Computed values

Crystal	Symmetry	System	Theory	Remark	Cleaving energy [J/m²]
AlBr₃	C2/m, no. 12	two-dimensional crystal, 3 layers	PBE+D3(BJ)	-	0.21
HfZrS2Te2	Pm	sheet, 1 layer	optB88-vdW	-	0.37
Sb₂Se₃	Pnma, no. 62	two-dimensional crystal, 2 layers	PET-MAD-S 1.6+D3(BJ) (machine-learned potential)	-	0.43
In₆Se₃Te₂S	Cm, no. 8	two-dimensional crystal, 1 layer	PBE+D3(BJ)	-	0.30
ordered GaTe₀.₅Se₀.₅	P6₃mc, no. 186	two-dimensional crystal, 3 layers	PBE+D3(BJ)	-	0.32
AgP2BiSe6	R-3	sheet, 1 layer	PBE+D3(BJ)	-	0.36
BN	P-6m2, no. 187	two-dimensional crystal, 2 layers	rev-vdW-DF2	-	0.38
CdI₂	R-3m, no. 166	two-dimensional crystal, 3 layers	CHGNet 0.3.0+D3(BJ) (machine-learned potential)	-	0.23
SnGe₃AsS₂Cl	Pm, no. 6	two-dimensional crystal, 2 layers	rev-vdW-DF2	-	0.44
alpha-GeSe	-	two-dimensional crystal, 3 layers	rev-vdW-DF2	-	0.50
YBr	P-3m1, no. 164	two-dimensional crystal, 1 layer	rVV10	-	0.29
ZrSnS2Se2	P2/m	sheet, 2 layers	rev-vdW-DF2	-	0.35
GaInSeTe	P3m1, no. 156	two-dimensional crystal, 3 layers	PBE+D3(BJ)	-	0.43
bulk Janus 3R-MoSSe	-	two-dimensional crystal, 2 layers	PET-MAD-S 1.6+D3(BJ) (machine-learned potential)	-	0.49
ScGaO₃	P3m1, no. 156	two-dimensional crystal, 4 layers	PBE+D3(BJ)	-	1.08
RhTiCl₆	C2, no. 5	two-dimensional crystal, 1 layer	PBE+D3(BJ)	doubtful: the cell's symmetry or starting geometry may have kept it from a lower structure	0.23
3R-MoSe₂	-	two-dimensional crystal, 5 layers	PBE+D3(BJ)	-	0.58
InGaSe2	R3m	sheet, 3 layers	DFT (LDA)	-	0.17
ordered GaSe₀.₇₅S₀.₂₅	Cm, no. 8	two-dimensional crystal, 4 layers	r²SCAN+D3(BJ)	-	0.26
As₂Sb₂SeTe₅	Pm, no. 6	two-dimensional crystal, 1 layer	PBE+D3(BJ)	-	0.48
Pt₂HfSe₆	C2/m, no. 12	two-dimensional crystal, 2 layers	PBE+D3(BJ)	-	0.43
TiSTe	P3m1, no. 156	two-dimensional crystal, 1 layer	rVV10	-	0.41
epsilon-InSe	-	two-dimensional crystal, 2 layers	PBE+D3(BJ)	-	0.31
monoclinic GaTe	C2/m	sheet, 2 layers	PET-OMAD-S+D3(BJ) (machine-learned potential)	-	0.52
ZnCd3Se4	I-42m	sheet, 5 layers	PBE+D3(BJ)	-	0.53
orthorhombic GeS	-	two-dimensional crystal, 1 layer	optB88-vdW	-	0.57
1T-FeCl₂	-	two-dimensional crystal, 2 layers	rev-vdW-DF2	-	0.25
BiSb₃Se₆	Cm, no. 8	two-dimensional crystal, 2 layers	r²SCAN+D3(BJ)	-	0.32
InTe	P-6m2, no. 187	two-dimensional crystal, 2 layers	MACE-MPA-0+D3(BJ) (machine-learned potential)	-	0.30
PtSnS₄	P2/m, no. 10	two-dimensional crystal, 2 layers	PBE+D3(BJ)	-	0.44
CdI2-type MgCl₂	-	two-dimensional crystal, 2 layers	SevenNet-l3i5+D3(BJ) (machine-learned potential)	-	0.20
WCu₂S₂Se₂	Fmm2, no. 42	two-dimensional crystal, 1 layer	PBE+D3(BJ)	-	0.43